PBEsol on HSE06 geometries run on monoclinic zirconia [P21/c, #14], vacancy–C defect pair (V_{O}–C_{O}), charge +1, spin 1/2, on the O site with 4 Zr at a mean 2.21 Å and the O site with 3 Zr at a mean 2.09 Å, about C1 symmetry, nucleus: Zr with 6 O at 2.07 to 2.24 Å and 1 C at 2.38 Å, 2.38 Å from the atom with the most spin (remark: this charge is never the stable one; the isotropic part is numerically unsure by about 3 MHz; the isotropic part lacks core polarization) finished: isotropic ⁹¹Zr HFCC = -40.1 MHz
HSE run on HZO [Pc, #7], Ti on the Hf site (Ti_{Hf}), polar orthorhombic phase, Hf and Zr in alternate (001) planes, charge -1, spin 1/2, about C1 symmetry, nucleus: Zr with 7 O at 2.05 to 2.25 Å, 3.42 Å from the atom with the most spin (remark: hardly checked against measurements for such a metal; the isotropic part is numerically unsure by about 3 MHz; the isotropic part lacks core polarization) finished: isotropic ⁹¹Zr HFCC = -4.66 MHz